monoclinic AgCuFeCrO4 in P2/c, monoclinic by r2SCAN+U -> density 6.09 g/cm³, energy above competing phases 29 meV/atom
YScAl2O6 in I41/a by r2SCAN -> net magnetic moment 0.00 μB per atom